Simulation summary

Within PET-MAD-S 1.6+D3(BJ) (machine-learned potential), BiSbTe3 (P21/m, #11) is found to have a volume of 34.1 Å³/atom.